Computed values

[DD-PBE0 on HSE06 geometries] MgO (#225), substitutional P impurity at the O site (PO), charge +1, spin 1, about D3d symmetry: total spin population on the Mg atoms = 0.25 electrons, total spin population on the O atoms = 0.55 electrons, total spin population on the P atoms = 1.20 electrons